Calculated properties

Within DFT-PBEsol, Mg3ZnO4 (Pm-3m) (at 10 GPa) (remark: without LO-TO splitting) is found to have a maximum zone-center phonon frequency (no LO-TO splitting) of 557 cm^-1.
Within PBEsol+SOC, Ru5Pt3 (P-6m2) (+0.8% biaxial strain in the (0001) plane) is found to have an average DOS within approximately ±0.2 eV of the Fermi level of 1.127 states/eV per atom.